DFT results

aminated monoclinic HfO2(001), with 3.8 bridging NH2 and 3.8 bridging OH per nm², C atom (bonded to 3 F and C; one of 2 alike) of intact adsorbed hexafluoroacetylacetone (enol), coverage 0.95 per nm² | r²SCAN+rVV10 (remark: the surface is metastable, as it has a lower form; at best metastable, as a reacted form is lower; a bond of the surface opens) | shortest C–F bond length: 1.33 Å | d_max(C–F): 1.36 Å | internuclear distance of the carbon-carbon bond: 1.55 Å | perpendicular height above the outermost heavy atom of the adsorbate-free substrate: 2.5 Å